Task: estimate the r2SCAN result for Cu2Ag2Au7 in Imm2.
Answer: plasma frequency 6.70 eV, rms Fermi velocity ⟨v_F²⟩^(1/2) 10.4 ×10⁵ m/s, product of resistivity and mean free path 11.8 ×10⁻¹⁶ Ω m², lowest free-carrier plasma energy 6.53 eV, ħω_p (max) 6.89 eV and ρ_0λ along the best axis 11.1 ×10⁻¹⁶ Ω m²

Task: estimate the r2SCAN result for hexagonal BiZn3Ba3 in P63/m, hexagonal.
Answer: DOS(E_F) 0.44 per eV per atom

Task: estimate the r²SCAN+U shifted to the HSE06 gap result for monoclinic TaCrCa2O6 in P21/m, monoclinic.
Answer: zero-frequency electronic refractive index 2.09, electronic part of the relative permittivity (ε_el) 4.35, n at 589 nm 2.14, birefringence Δn at long wavelengths 0.038, double refraction for 589 nm light 0.042 and reciprocal dispersive power 29

Task: estimate the r²SCAN + spin-orbit coupling result for LiPbAuS2 in P2/c.
Answer: valence-band spin splitting 0.00 meV, k-linear spin-splitting coefficient of the valence band 0.00 eV Å, spin splitting of the conduction band 0.00 meV and conduction-band spin-splitting coefficient α 0.00 eV Å

Task: estimate the r2SCAN result for Ca2Ni3IrAs4 in P-4m2.
Answer: As 4p orbital occupancy per atom 3.9 and mean energy of the filled arsenic 4p states measured from the Fermi level -4.36 eV

Q: What does r2SCAN give for triclinic WCu2O4 in P-1, triclinic?
A: The m_e* (9° from [100]) is 2.8 mₑ, the electron effective mass in a direction tilted 9 degrees from the c axis is 4.4 mₑ and the effective mass of electrons (8° from the normal to the a–c plane) is 10 mₑ.

Task: estimate the r2SCAN result for Heusler AlTiPd2 in Fm-3m, cubic (remark: metallic, and in good metals electrons carry most of the heat).
Answer: K/G 5.34, P-wave velocity V_P 5.19 km/s, v_t 2.01 km/s, average elastic wave velocity v_m 2.28 km/s, Debye temperature θ_D 275 K and κ_ph,min 0.84 W m-1 K-1

Task: estimate the r2SCAN result for monoclinic Sr2Na3SbO6 in C2/m, monoclinic.
Answer: K/G 1.81, P-wave velocity V_P 5.13 km/s, v_t 2.90 km/s, average elastic wave velocity v_m 3.22 km/s, Debye temperature θ_D 393 K and κ_ph,min 1.0 W m-1 K-1